Simulation summary

Calculations on KIF2 (P63/mmc) (+3% biaxial strain in the (10-10) plane, other dimensions held) with LDA+SOC yield a lowest zone-centre optic mode frequency (negative when imaginary) of -30.88 cm-1.

Calculations on TaRh2Zn (P4/mmm) with HISS yield a lowest zone-centre optic mode frequency (negative when imaginary) of 87.01 cm-1.

Calculations on trigonal MgZn5S4Se2 (P3m1) with PBEsol yield a lowest zone-centre optic mode frequency (negative when imaginary) of 33.99 cm-1, a one-third of the trace of the high-frequency dielectric tensor of 6.096, a directionally averaged long-wavelength refractive index of 2.469 and a refractive index difference ne − no of -0.008.

With r2SCAN, we obtain for Zr6InGa2N3 (C2/m) (on the lattice of Zr6AlGa2N3) a lowest zone-centre optic mode frequency (negative when imaginary) of 82.21 cm-1.

Calculations on rhombohedral ZrHfC2 (zirconium hafnium carbide) (R3m) with PBEsol yield a lowest zone-centre optic mode frequency (negative when imaginary) of 54.37 cm-1.

Calculations on rhombohedral Sn3TeSe8 (R-3m) (shear strain of +0.75% between the [11-20] and [0001] directions) with rVV10 yield a lowest zone-centre optic mode frequency (negative when imaginary) of 45.92 cm-1.

With PET-MAD-S 1.6 (machine-learned potential), we obtain for orthorhombic Fr3CsBr4I4 (Amm2) a lowest zone-centre optic mode frequency (negative when imaginary) of 19.38 cm-1.

Calculations on hexagonal Ti6SeO5 (P-62m) (under biaxial strain of +1% in the (10-10) plane) with r2SCAN yield a lowest zone-centre optic mode frequency (negative when imaginary) of 164.7 cm-1.